BaSrZr2O6 (#123)
functional: DFT (r2SCAN)
remark: doubtful: it includes the strain energy of another functional's geometry
ΔE_f: -3.61 eV/atom

BaPb3 (Pm-3m)
functional: DFT-LDA
ΔE_f: -0.44 eV/atom
experiment: BaPb3 (R-3m): formation enthalpy -176 kJ/mol

Sn5Si7 (#8)
functional: DFT (PBE)
ΔE_f: 0.16 eV/atom

SnGe2SiO8 (Pm)
functional: DFT (PBEsol)
ΔE_f: -1.97 eV/atom

double perovskite Cs2AgInBr6
functional: DFT (PBE)
ΔE_f: -1.25 eV/atom

Pt4Na7Sb (#146)
functional: PET-MAD-S 1.6 (machine-learned potential)
ΔE_f: -0.12 eV/atom

MoNbCN (#160)
functional: SevenNet-l3i5 (machine-learned potential)
ΔE_f: -0.36 eV/atom

LiAgH2O2 (#6)
functional: DFT (PBE)
ΔE_f: -0.94 eV/atom

CdHg (#187)
functional: PET-OMat-S (machine-learned potential)
ΔE_f: 0.02 eV/atom
experiment: CdHg (β): formation enthalpy -8.7 kJ/mol, or -0.0451 eV/atom (298 K, from liquid Hg)

cubic perovskite SrWO3
functional: DFT (PBEsol)
ΔE_f: -2.48 eV/atom

Ba2TiPbO6 (#99)
functional: DFT (PBEsol)
ΔE_f: -2.49 eV/atom

Hg4MgSeTe4 (#160)
functional: PET-OMAD-S (machine-learned potential)
ΔE_f: -0.27 eV/atom